When YCo₄B (P6/mmm) is calculated with DFT-PBE, the energy of formation is -0.30 eV/atom.
When ordered Mg₀.₅Zn₀.₅O (P4̄m2) is calculated with DFT-r2SCAN, the energy of formation is -2.28 eV/atom.
We ran DFT-PBE on MoWSSe3 (P3m1) (remark: doubtful: it includes the strain energy of another functional's geometry) and found that its energy of formation is -0.66 eV/atom.
We ran DFT-PBE on HgPb₂TeO₆ (Fm3̄m) and found that its energy of formation is -0.81 eV/atom.
We ran DFT-r2SCAN on Ba2MnVO6 (P4/mmm) (remark: doubtful: it includes the strain energy of another functional's geometry) and found that its energy of formation is -2.75 eV/atom.
When Y3Ni13C2 (P6/mmm) is calculated with DFT-PBE, the energy of formation is -0.29 eV/atom.
We ran MACE-MPA-0 (machine-learned potential) on ZnSnGe2O7 (C2) and found that its energy of formation is -1.75 eV/atom.
When NiAu₂In₃ (P3m1) is calculated with DFT-PBEsol, the energy of formation is 0.03 eV/atom.
We ran PET-OMat-S (machine-learned potential) on ordered PtGa₁.₇₅Al₀.₂₅ (Amm2) and found that its energy of formation is -0.62 eV/atom.
When Ge5SiN8 (F-43m) is calculated with revPBE, the energy of formation is 0.09 eV/atom.
We ran TPSS on Pt₂InAs (Pmn2₁) (remark: doubtful: it includes the strain energy of another functional's geometry) and found that its energy of formation is -0.33 eV/atom.
When BiSbSe3 (R3m) is calculated with PBE+D3 (remark: doubtful: it includes the strain energy of another functional's geometry), the energy of formation is -0.33 eV/atom.
We ran PET-OMAD-S (machine-learned potential) on Ca₅Bi₃ (P6₃/mcm) and found that its energy of formation is -0.90 eV/atom.
We ran PET-OMAD-S (machine-learned potential) on Ga₂AlSb₂As (P3m1) and found that its energy of formation is -0.18 eV/atom.
We ran PW91 on SiC (P6₃/mmc) (remark: doubtful: it includes the strain energy of another functional's geometry) and found that its energy of formation is 0.53 eV/atom. In the lab, SiC (cubic, F-43m) shows a formation enthalpy of -65 kJ/mol, or -0.337 eV/atom.
When GaNbS₄ (P2/m) is calculated with MACE-MPA-0 (machine-learned potential) (remark: doubtful: it includes the strain energy of another functional's geometry), the energy of formation is -0.63 eV/atom.